Computed values

formula, symmetry, system, functional, remark, result
ZrSi2O6, C222, -, PBE0, -, calculated smallest direct gap 7.708 eV
ScSbSeTe2, -, isolated sheet, WC, doubtful: it includes the strain energy of another functional's geometry, formation energy -0.71 eV per atom
anti-CdI2-type Ti2O, "P-3m1, #164", (0001)-plane biaxial strain: -4.5%, DFT-PBE, -, calculated band gap 0.00 eV
AuHgH3, Pm-3m, -, DFT-PBEsol, -, volume 11.2 Å³ per atom
monoclinic Ag3SiP7, "P21/m, #11", -, DFT (r2SCAN), -, density 4.591 g/cm³; mean distance to the nearest neighbour 2.276 Å; lattice constant a 6.201 Å; lattice constant b 10.98 Å; lattice constant c 6.310 Å; β of the conventional cell 106.9 °
SnGe, P63mc, -, DFT (LDA), without LO-TO splitting, highest zone-center phonon frequency 240 cm⁻¹
tin selenide (SnSe), -, "isolated sheet, biaxial in-plane strain ε = -2%", GLLB-SC, -, mean electron effective mass 0.12 electron masses
BaSiCO, P3m1, -, DFT-PBEsol, -, density 4.315 g/cm³; mean distance to the nearest neighbour 2.046 Å; lattice constant a 3.682 Å; lattice constant c 6.339 Å; mean distance from the Ba site to its 4 nearest neighbours 2.585 Å
Zn2PBr, -, "isolated sheet, +1.5% uniaxial strain along the shortest lattice vector", DFT-PBEsol, doubtful, ionization potential 4.25 eV
cubic hafnium platinum silicide (HfPtSi), "F-43m, #216", "(110) biaxial strain, ε∥ = +2%, ε⊥ = 0", DFT-PBE, -, "energy relative to the unstrained cell 16.56 meV/atom; mean in-plane stress, positive in tension 6.754 GPa"
cubic SnGe5N8, "F-43m, #216", "ε_[001] = -1.6%, uniaxial", DFT-PBE, doubtful, hole mass (harmonic mean over directions) 0.944 m_e
monoclinic hafnium tin selenide (HfSnSe4), "P2/m, #10", -, PBE+D3(BJ), -, formation energy -0.80 eV per atom